Computed values

Calculations on the band of the O-H stretch of OH bonded to Si (mixed with the O-H stretch of OH bonded to B and Hf; 2 modes per cell) at the reacting site after the step B-O-H* + HfCl4 → B-O-HfCl3* + HCl (earlier: BCl3 binds at O-H and loses Cl as HCl, then H2O replaces the grafted group's Cl with OH, releasing HCl (twice)) on α-cristobalite SiO2(101) with a single-silanol density of 4.9 nm⁻² (1.6 nm² per periodic cell) with r2SCAN+rVV10 (remark: such values missed their lab check in r2SCAN+rVV10; the product may have lower forms) yield a harmonic wavenumber (intensity-weighted mean) of 3772 cm-1, an anharmonic wavenumber (Morse estimate) of 3583 cm-1 and a harmonic wavenumber with D in place of H of 2748 cm-1.
With r2SCAN+rVV10, we obtain for a gain peak (mostly the antisymmetric deformation of CH3 bonded to N) in the infrared difference spectrum (after less before, reacting groups only, field normal to the surface, 20 cm-1 line width) of the step HfCp(NMe2)3 → Hf(C5H5)(NMe2)2* + NMe2* on bare Si(100), with buckled dimers (p(2×2)) (1.2 nm² cell) (remark: the product may have lower forms) a harmonic wavenumber of 1466 cm-1.
Calculations on the band of the antisymmetric Hf-O stretch of O bonded to three Hf and W (mixed with the Hf-F stretch of F bonded to Hf and W; one mode per cell) at the reacting site after the step O-H* + WF6 → O-WF5* + HF on hydroxylated monoclinic HfO2(-111) with terminal and bridging OH densities of 2.3 and 2.3 nm⁻² respectively (1.3 nm² per periodic cell) with PBEsol (remark: such values missed their lab check in r2SCAN+rVV10; other bonds also changed, which the equation doesn't show; the product may have lower forms) yield a harmonic wavenumber of 554 cm-1.
With rev-vdW-DF2, we obtain for the band of the wag of CH2 bonded to O and Ru (one mode per cell) at the reacting site after the step OMe* → H2C=O* + H* (earlier: OMe is adsorbed alone) on clean Ru(0001) surface (1.0 nm² per periodic cell) (remark: such values missed their lab check in r2SCAN+rVV10; the product may have lower forms) a harmonic wavenumber of 1096 cm-1.
Calculations on the band of the bend of NH bonded to two Si (3 modes per cell) at the reacting site before the step N-H* + HfCl4 → N-HfCl3* + HCl on β-Si3N4(0001) with NH2 and NH coverages of 6.0 and 6.0 nm⁻² (1.5 nm² per periodic cell) with PBEsol (remark: such values missed their lab check in r2SCAN+rVV10) yield a harmonic wavenumber (intensity-weighted mean) of 1188 cm-1.
Calculations on the complex formed by a Zn atom occupying a Ga lattice site and a Si atom occupying a Ga lattice site in CuAu-I ordered InGaAs2 (In and Ga in alternate (001) planes (the real alloy is mostly random), charge 0, Cs symmetry, local vibrational mode: the highest of 3) with RPBE at r2SCAN's lattice yield a harmonic wavenumber (64-site cell, one k-point) of 373 cm-1.
Calculations on the band of the bend of OH bonded to Si (mixed with the rock of CH3 bonded to N; the highest in wavenumber of 4 such; one mode per cell) at the reacting site after the step O-H* + Hf(NMe2)4 → O-Hf(NMe2)3* + HNMe2 on 4H-SiC(0001), with one OH on each top Si atom (1.0 nm² cell) with r2SCAN+rVV10 (remark: an idealized termination; the product may have lower forms) yield a harmonic wavenumber of 1224 cm-1.
With rev-vdW-DF2, we obtain for the band of the antisymmetric C-H stretch of CH2 bonded to C and Zn (mixed with the antisymmetric C-H stretch of CH3 bonded to C; one mode per cell) at the reacting site after the step O-SiMe3* + ZnEt2 → O-ZnEt* + SiMe3Et (earlier: SiMe3(NMe2) binds at O-H and loses NMe2 as HNMe2) on (0001)-oriented α-Al2O3 with a hydroxylated surface (15.3 bridging OH sites/nm²) (1.4 nm² per periodic cell) (remark: such values missed their lab check in r2SCAN+rVV10; the product may have lower forms) a harmonic wavenumber of 2977 cm-1.
Calculations on the band of the S-C stretch of CH2 bonded to C and S (one mode per cell) at the reacting site after the step EtSH → SEt* + H* (EtSH dissociates at a bond to H) on clean Mo(110) surface (1.1 nm² per periodic cell) with r2SCAN+rVV10 (remark: such values missed their lab check in r2SCAN+rVV10; the product may have lower forms) yield a harmonic wavenumber of 605 cm-1 and a harmonic wavenumber with D in place of H of 577 cm-1.
With RPBE, we obtain for the complex formed by a P atom occupying a Se lattice site and a Mo atom occupying a W lattice site in 2H-WSe2 (2H polytype, at the measured lattice, charge 0, Cs symmetry, local vibrational mode: the 3rd highest of 3, mainly a stretch of W-P) a harmonic wavenumber of 342 cm-1.